monoclinic Rb2Al2BiAsH2 (Pm), 3/3 superlattice by DD-r²SCANH => calculated E_g 2.22 eV
rhombohedral CuCNSe (R3m) by RS-DDH => calculated E_g 3.64 eV